crystal, space group, system, method, remark, ionisation energy [eV]
TbCuS2, P21/c, "(001) surface, ending in half a plane of S over Cu, from the bulk band edges", HSE06, 4f levels left out, 5.9